{"compound": "TaPt2", "space_group": "I4/mmm", "method": "PET-MAD-S 1.6 (machine-learned potential)", "lowest optical phonon at the zone centre (negative if imaginary) [cm⁻¹]": 113.0}
{"compound": "CaPtGe", "space_group": "Imm2", "system": "(100) facet, 8.6 Å film", "method": "r²SCAN+rVV10", "work function [eV]": 3.7}
{"compound": "La4AlInO", "space_group": "I4mm", "method": "DFT (PBEsol)", "volume [Å³ per atom]": 28}
{"compound": "Ba3FeO4", "space_group": "R-3c", "system": "Ga-on-Fe substitution, 1 in 4", "method": "r²SCAN+rVV10", "remark": "doubtful", "net spin moment of the cell [μB]": 13}